When P on In's site next to P on In's site in zinc-blende InP [F-43m] (charge +1, spin 1/2, about C1 symmetry, nucleus: P with 3 P at 2.24 to 2.27 Å, part of the defect, 5.02 Å from the atom with the most spin) is calculated with DD-PBE0 on HSE06 geometries (remark: this charge is never the stable one; the isotropic part lacks core polarization), the isotropic ³¹P hyperfine coupling a is -6.56 MHz and the axial ³¹P hyperfine coupling b (A∥ = a + 2b) is 1.52 MHz.
We ran r2SCAN on HSE06 geometries on the V_Ga–Si_Ga center in gallium(III) phosphide (GaP) (charge +1, spin 3/2, about Cs symmetry, nucleus: P with 3 Ga at 2.35 to 2.36 Å, with the most spin) (remark: the ground state is unsure; the isotropic part lacks core polarization) and found that its isotropic ³¹P hyperfine coupling a is 134 MHz and its axial ³¹P hyperfine coupling b (A∥ = a + 2b) is 68.6 MHz.